Computed values

At the CAM-B3LYP+SOC level, Hg3SnS4 (P-43m, cubic) ((001) in-plane biaxial strain of +2%, no out-of-plane cell relaxation) shows a calculated direct band gap of 4.100 eV.